Computed values

Cd6Hg2SeSTe6 (space group R3m); PBEsol+D3(BJ) (remark: doubtful: the gap is so narrow that the bands may be inverted); electron band mass 0.03 m₀
Mg2Zn2SnSiO8 (space group Imm2); AM05; electron band mass 0.27 m₀
MgZn3Cl8 (space group P1); r²SCAN; electron band mass 0.47 m₀
In₂Ga₂SSe₃ (space group #8), two-dimensional crystal, 1 monolayer; r²SCAN; electron band mass 0.18 m₀
rhombohedral Bi2Te3 (space group R-3m), sheet, 2 layers; r2SCAN+D4; electron band mass 0.10 m₀
HfPtS4 (space group P2/m); PBE+D3(BJ) (remark: doubtful: the cell's symmetry or starting geometry may have kept it from a lower structure); electron band mass 0.45 m₀
Sn3GeHf2N8 (space group Pm); GGA-PBEsol; electron band mass 0.24 m₀
Cs3KTl4O4 (space group P1); r²SCAN; electron band mass 0.45 m₀
Hg₂In₃GaSe₈ (space group #5); GGA-PBE; electron band mass 0.11 m₀
Cd₆S₃TeSe₂ (space group #157); GGA-PBEsol; electron band mass 0.06 m₀
Al₅In₃P₄As₂Sb₂ (space group #8); GGA-PBEsol; electron band mass 0.12 m₀
ordered In₀.₈Al₀.₂N (space group #12); GGA-PBEsol; electron band mass 0.11 m₀
GaTeCl (space group #58), two-dimensional crystal, 3-layer slab; PBE+D3(BJ); electron band mass 0.32 m₀
HfZrSe4 (space group P21/m), sheet, 2 layers; PBE+D3(BJ) (remark: doubtful); electron band mass 0.35 m₀
SnPtSSe₃ (space group #6), two-dimensional crystal, 4-layer slab; r2SCAN+rVV10; electron band mass 0.87 m₀
Na3LiBr2Cl2 (space group Cmm2); GGA-PBEsol; electron band mass 0.54 m₀
Li₆Sb₂Se₅S (space group #1); GGA-PBEsol; electron band mass 0.57 m₀
ordered GeS₀.₂₅Se₀.₇₅ (space group #6); r2SCAN+rVV10; electron band mass 0.27 m₀
NaLiLa₂Ti₄O₁₂ (space group #139); r²SCAN (remark: doubtful); electron band mass 0.66 m₀
Sn₂GeSiO₈ (space group #44); r²SCAN; electron band mass 0.27 m₀
Au₆AsPS₆ (space group #146); DFT-LDA (remark: doubtful); electron band mass 0.31 m₀
ZrGeO₄ (space group #65); GGA-PBEsol; electron band mass 0.37 m₀
Mg₃As₂ (space group #224); GGA-PBE; electron band mass 0.09 m₀
InGa₂AlSbAs₃ (space group #8); r²SCAN; electron band mass 0.06 m₀
La3YZr4O14 (space group R-3m); LAK; electron band mass 0.94 m₀
W₃MoS₆Se₂ (space group #8), two-dimensional crystal, 1 monolayer; PBE+D3(BJ); electron band mass 0.52 m₀
BN (space group P-6m2), sheet, 1 layer; non-SCC DFTB+LJ (tight binding); electron band mass 0.53 m₀
InGa3P3As (space group P1); r²SCAN; electron band mass 0.10 m₀
KNaIn₂Te₄ (space group #97); PBEsol+D3(BJ); electron band mass 0.26 m₀
Sb₂OS₂ (space group #12); r2SCAN+D3(BJ); electron band mass 0.39 m₀
HfZrS2TeSe (space group C2); rSCAN; electron band mass 1.22 m₀
2H-MoTe2 (space group P63/mmc), sheet, 3 layers; vdW-DF-cx; electron band mass 0.56 m₀